First-principles data

Boltzmann equation in PET-MAD, on a structure that the potential relaxed and DFT didn't run on MgW₆O₁₂ [R3̄, No. 148], temperature: 300, grain: 50 finished: average lattice thermal conductivity at 300 K from the Boltzmann transport equation with a machine-learned potential = 14.50 W m⁻¹ K⁻¹, κL along the highest-κL direction (BTE, MLIP, 300 K) = 14.92 W m⁻¹ K⁻¹, lowest directional lattice thermal conductivity at 300 K from the Boltzmann transport equation with a machine-learning interatomic potential = 13.66 W m⁻¹ K⁻¹, max/min LTC anisotropy at 300 K (MLIP-BTE) = 1.09, κL,avg (300 K, isotopically pure, BTE, MLIP) = 14.60 W m⁻¹ K⁻¹, avg. phonon linewidth/frequency (300 K, BTE, ML potential) = 1.15 %